Relaxed structures from a DFT study of C2H5 adsorbed on Mo(110) precovered with 5.3 I per nm²

They can include metastable forms and reference structures, such as a clean host or a free molecule. Learned potentials proposed many of the starting structures, and made any amorphous part.

A slab (C2H5I6Mo64), relaxed in rev-vdW-DF2 with the first 32 atoms held:
77
Lattice="10.9074 0 0 -3.6358 10.2836 0 0 0 25" pbc="T T F"
Mo 0 0 6
Mo 2.727 0 6
Mo 5.454 0 6
Mo 8.181 0 6
Mo -0.909 2.571 6
Mo 1.818 2.571 6
Mo 4.545 2.571 6
Mo 7.272 2.571 6
Mo -1.818 5.142 6
Mo 0.909 5.142 6
Mo 3.636 5.142 6
Mo 6.363 5.142 6
Mo -2.727 7.713 6
Mo 0 7.713 6
Mo 2.727 7.713 6
Mo 5.454 7.713 6
Mo 0.909 1.285 8.226
Mo 3.636 1.285 8.226
Mo 6.363 1.285 8.226
Mo 9.089 1.285 8.226
Mo 0 3.856 8.226
Mo 2.727 3.856 8.226
Mo 5.454 3.856 8.226
Mo 8.181 3.856 8.226
Mo -0.909 6.427 8.226
Mo 1.818 6.427 8.226
Mo 4.545 6.427 8.226
Mo 7.272 6.427 8.226
Mo -1.818 8.998 8.226
Mo 0.909 8.998 8.226
Mo 3.636 8.998 8.226
Mo 6.363 8.998 8.226
Mo 5.453 0.018 10.439
Mo 1.829 2.561 10.448
Mo 9.073 5.138 10.439
Mo -2.714 7.702 10.441
Mo 2.705 7.717 10.428
Mo -0.903 2.578 10.45
Mo 4.547 2.57 10.474
Mo 7.273 2.571 10.468
Mo 0.929 5.149 10.469
Mo 3.636 5.149 10.492
Mo 6.362 5.147 10.454
Mo 0.004 7.713 10.459
Mo 5.459 7.709 10.477
Mo -0.914 10.277 10.492
Mo 4.546 10.282 10.456
Mo 7.273 10.273 10.481
Mo -0.928 6.433 12.526
Mo 0.881 1.335 12.578
Mo 6.383 1.275 12.58
Mo 0 3.826 12.624
Mo 2.741 3.839 12.611
Mo 8.156 3.856 12.565
Mo 4.499 6.499 12.561
Mo 0.983 8.965 12.555
Mo 3.614 9.03 12.631
Mo 6.464 8.96 12.596
Mo 3.631 1.311 12.716
Mo 9.083 1.276 12.724
Mo 5.479 3.857 12.714
Mo 7.239 6.404 12.713
Mo -1.821 9.013 12.744
Mo 1.829 6.401 12.77
C 5.747 5.796 14.399
H 7.977 6.31 14.591
H 5.468 4.758 14.72
H 4.868 6.414 14.733
I 0.018 7.675 14.875
I 5.355 1.981 15.036
I 9.393 3.2 14.974
I 5.08 9.643 14.959
I 1.717 0.548 15.062
I 2.315 4.782 15.185
C 6.985 6.22 15.184
H 6.86 7.195 15.672
H 7.27 5.453 15.922

A slab (C2H5I6Mo64), relaxed in rev-vdW-DF2 with the first 32 atoms held:
77
Lattice="10.9074 0 0 -3.6358 10.2836 0 0 0 25" pbc="T T F"
Mo 0 0 6
Mo 2.727 0 6
Mo 5.454 0 6
Mo 8.181 0 6
Mo -0.909 2.571 6
Mo 1.818 2.571 6
Mo 4.545 2.571 6
Mo 7.272 2.571 6
Mo -1.818 5.142 6
Mo 0.909 5.142 6
Mo 3.636 5.142 6
Mo 6.363 5.142 6
Mo -2.727 7.713 6
Mo 0 7.713 6
Mo 2.727 7.713 6
Mo 5.454 7.713 6
Mo 0.909 1.285 8.226
Mo 3.636 1.285 8.226
Mo 6.363 1.285 8.226
Mo 9.089 1.285 8.226
Mo 0 3.856 8.226
Mo 2.727 3.856 8.226
Mo 5.454 3.856 8.226
Mo 8.181 3.856 8.226
Mo -0.909 6.427 8.226
Mo 1.818 6.427 8.226
Mo 4.545 6.427 8.226
Mo 7.272 6.427 8.226
Mo -1.818 8.998 8.226
Mo 0.909 8.998 8.226
Mo 3.636 8.998 8.226
Mo 6.363 8.998 8.226
Mo 4.552 2.563 10.444
Mo 3.656 5.147 10.445
Mo 9.079 5.156 10.431
Mo 5.439 0.012 10.458
Mo 8.185 0.001 10.468
Mo -0.886 2.56 10.462
Mo 1.825 2.577 10.45
Mo 7.279 2.568 10.453
Mo 0.915 5.141 10.461
Mo 6.363 5.149 10.463
Mo -0.007 7.708 10.454
Mo 2.712 7.718 10.466
Mo 5.45 7.708 10.501
Mo 8.158 7.709 10.475
Mo -3.624 10.272 10.466
Mo -0.913 10.279 10.481
Mo 9.148 1.248 12.595
Mo 3.622 1.332 12.56
Mo 2.745 3.85 12.628
Mo 8.221 3.807 12.589
Mo -0.045 3.888 12.572
Mo 5.455 3.889 12.588
Mo -0.923 6.441 12.611
Mo 1.895 6.392 12.574
Mo -1.802 8.953 12.574
Mo 3.583 9.05 12.572
Mo 0.908 1.295 12.738
Mo 6.384 1.334 12.719
Mo 4.545 6.448 12.69
Mo 7.256 6.353 12.707
Mo 0.905 8.989 12.74
Mo 6.339 9.01 12.76
C 5.813 5.409 14.404
H 5.705 4.283 14.589
H 7.995 6.133 14.59
H 4.898 5.817 14.891
I 0.542 7.062 14.949
I 4.698 0.587 14.984
I 8.177 2.281 14.998
I 1.305 3.226 14.959
I -2.831 9.717 15.008
I 4.449 8.53 15.12
C 7.031 5.899 15.187
H 6.801 6.812 15.752
H 7.42 5.125 15.865

A slab (C2H5I6Mo64), relaxed in rev-vdW-DF2 with the first 32 atoms held:
77
Lattice="10.9074 0 0 -3.6358 10.2836 0 0 0 25" pbc="T T F"
Mo 0 0 6
Mo 2.727 0 6
Mo 5.454 0 6
Mo 8.181 0 6
Mo -0.909 2.571 6
Mo 1.818 2.571 6
Mo 4.545 2.571 6
Mo 7.272 2.571 6
Mo -1.818 5.142 6
Mo 0.909 5.142 6
Mo 3.636 5.142 6
Mo 6.363 5.142 6
Mo -2.727 7.713 6
Mo 0 7.713 6
Mo 2.727 7.713 6
Mo 5.454 7.713 6
Mo 0.909 1.285 8.226
Mo 3.636 1.285 8.226
Mo 6.363 1.285 8.226
Mo 9.089 1.285 8.226
Mo 0 3.856 8.226
Mo 2.727 3.856 8.226
Mo 5.454 3.856 8.226
Mo 8.181 3.856 8.226
Mo -0.909 6.427 8.226
Mo 1.818 6.427 8.226
Mo 4.545 6.427 8.226
Mo 7.272 6.427 8.226
Mo -1.818 8.998 8.226
Mo 0.909 8.998 8.226
Mo 3.636 8.998 8.226
Mo 6.363 8.998 8.226
Mo 2.744 0.018 10.447
Mo 1.798 2.565 10.446
Mo 9.996 2.566 10.428
Mo 6.351 5.115 10.432
Mo -2.721 7.71 10.45
Mo 5.459 7.737 10.45
Mo 4.552 2.579 10.477
Mo 7.268 2.571 10.474
Mo 0.895 5.141 10.459
Mo 3.635 5.131 10.459
Mo -1.795 5.15 10.459
Mo 0.011 7.716 10.469
Mo 2.719 7.714 10.468
Mo 1.818 10.268 10.463
Mo 4.552 10.275 10.486
Mo 7.258 10.278 10.459
Mo -1.806 8.97 12.517
Mo 9.147 1.238 12.619
Mo 3.663 1.263 12.619
Mo 6.306 1.338 12.615
Mo 0.875 1.353 12.624
Mo 8.164 3.823 12.582
Mo 0.026 3.855 12.628
Mo 2.734 3.904 12.586
Mo 4.588 6.406 12.563
Mo 7.259 6.406 12.55
Mo 1.795 6.478 12.602
Mo 5.449 3.869 12.741
Mo -0.928 6.396 12.721
Mo 0.932 9.011 12.703
Mo 3.658 9.001 12.686
Mo 6.388 8.961 12.709
C 2.018 8.108 14.453
H 0.221 9.485 14.557
H 1.884 7.027 14.718
H 3.05 8.339 14.797
I 3.948 5.055 14.947
I 8.156 7.703 14.874
I 6.934 2.898 14.974
I 2.209 1.488 15.081
I 5.22 10.016 15.05
I -0.23 4.924 15.174
C 0.998 8.934 15.21
H 1.464 9.75 15.78
H 0.352 8.32 15.856

A slab (C2H5I6Mo64), relaxed in rev-vdW-DF2 with the first 32 atoms held:
77
Lattice="10.9074 0 0 -3.6358 10.2836 0 0 0 25" pbc="T T F"
Mo 0 0 6
Mo 2.727 0 6
Mo 5.454 0 6
Mo 8.181 0 6
Mo -0.909 2.571 6
Mo 1.818 2.571 6
Mo 4.545 2.571 6
Mo 7.272 2.571 6
Mo -1.818 5.142 6
Mo 0.909 5.142 6
Mo 3.636 5.142 6
Mo 6.363 5.142 6
Mo -2.727 7.713 6
Mo 0 7.713 6
Mo 2.727 7.713 6
Mo 5.454 7.713 6
Mo 0.909 1.285 8.226
Mo 3.636 1.285 8.226
Mo 6.363 1.285 8.226
Mo 9.089 1.285 8.226
Mo 0 3.856 8.226
Mo 2.727 3.856 8.226
Mo 5.454 3.856 8.226
Mo 8.181 3.856 8.226
Mo -0.909 6.427 8.226
Mo 1.818 6.427 8.226
Mo 4.545 6.427 8.226
Mo 7.272 6.427 8.226
Mo -1.818 8.998 8.226
Mo 0.909 8.998 8.226
Mo 3.636 8.998 8.226
Mo 6.363 8.998 8.226
Mo 5.447 0.008 10.407
Mo -2.721 7.699 10.439
Mo -3.613 10.279 10.437
Mo 2.713 0.006 10.473
Mo 8.184 0.002 10.467
Mo -0.906 2.57 10.481
Mo 1.794 2.58 10.486
Mo 4.523 2.56 10.473
Mo 7.271 2.562 10.452
Mo 0.912 5.146 10.474
Mo 3.649 5.129 10.46
Mo 6.357 5.134 10.476
Mo 9.075 5.154 10.457
Mo 0 7.714 10.461
Mo 2.741 7.705 10.471
Mo 5.456 7.716 10.451
Mo 3.688 1.246 12.566
Mo 9.186 1.24 12.571
Mo 6.35 1.302 12.642
Mo 5.489 3.817 12.569
Mo -0.062 3.915 12.562
Mo 1.884 6.384 12.589
Mo 7.258 6.464 12.556
Mo 0.925 8.993 12.624
Mo 3.564 9.045 12.558
Mo 6.37 8.97 12.625
Mo -1.841 9.07 12.605
Mo 2.7 3.848 12.748
Mo 8.18 3.85 12.746
Mo 4.539 6.423 12.746
Mo -0.895 6.481 12.723
Mo 0.938 1.239 12.832
H -1.28 9.269 14.54
C -1.827 10.268 14.63
H 2.668 0.621 14.935
I 4.866 8.34 14.937
I 7.833 1.913 14.953
I 0.899 3.187 15.014
I 4.44 4.552 15.001
I 8.338 5.723 14.987
I 0.906 7.41 14.993
H -0.084 0.371 15.712
C -2.789 10.081 15.82
H -3.076 9.022 15.91
H 1.321 0.1 16.768

A slab (C2H5I6Mo64), relaxed in rev-vdW-DF2 with the first 32 atoms held:
77
Lattice="10.9074 0 0 -3.6358 10.2836 0 0 0 25" pbc="T T F"
Mo 0 0 6
Mo 2.727 0 6
Mo 5.454 0 6
Mo 8.181 0 6
Mo -0.909 2.571 6
Mo 1.818 2.571 6
Mo 4.545 2.571 6
Mo 7.272 2.571 6
Mo -1.818 5.142 6
Mo 0.909 5.142 6
Mo 3.636 5.142 6
Mo 6.363 5.142 6
Mo -2.727 7.713 6
Mo 0 7.713 6
Mo 2.727 7.713 6
Mo 5.454 7.713 6
Mo 0.909 1.285 8.226
Mo 3.636 1.285 8.226
Mo 6.363 1.285 8.226
Mo 9.089 1.285 8.226
Mo 0 3.856 8.226
Mo 2.727 3.856 8.226
Mo 5.454 3.856 8.226
Mo 8.181 3.856 8.226
Mo -0.909 6.427 8.226
Mo 1.818 6.427 8.226
Mo 4.545 6.427 8.226
Mo 7.272 6.427 8.226
Mo -1.818 8.998 8.226
Mo 0.909 8.998 8.226
Mo 3.636 8.998 8.226
Mo 6.363 8.998 8.226
Mo 4.547 2.583 10.448
Mo 3.659 5.139 10.446
Mo 6.366 5.141 10.423
Mo 0 7.73 10.438
Mo 2.725 7.705 10.449
Mo 7.271 10.268 10.441
Mo 2.732 0 10.476
Mo 5.465 0.001 10.479
Mo 8.172 0.005 10.462
Mo -0.9 2.582 10.455
Mo 1.809 2.57 10.458
Mo 7.243 2.572 10.473
Mo -1.816 5.138 10.469
Mo 0.895 5.131 10.452
Mo -2.728 7.712 10.476
Mo 5.447 7.71 10.476
Mo 2.716 3.799 12.538
Mo 3.628 1.216 12.628
Mo 0.851 1.306 12.592
Mo 6.304 1.334 12.647
Mo 9.116 1.256 12.613
Mo 8.169 3.912 12.573
Mo -0.85 6.415 12.584
Mo 4.637 6.361 12.577
Mo 1.799 6.46 12.606
Mo 0.945 8.949 12.604
Mo 6.347 9.035 12.586
Mo 0.006 3.852 12.729
Mo 7.266 6.462 12.668
Mo -1.821 8.993 12.719
Mo 3.626 9.014 12.72
Mo 5.449 3.822 12.766
H 4.516 4.023 14.62
I 1.546 2.762 14.936
C 5.434 3.363 14.877
I -1.463 4.964 14.921
I 3.288 7.016 14.944
I 7.728 0.549 14.969
I 7.313 8.159 15.021
I -0.056 9.785 15.022
H 4.982 2.409 15.19
H 6.499 5.023 15.806
C 6.183 3.996 16.032
H 7.083 3.41 16.283
H 5.557 4.024 16.944
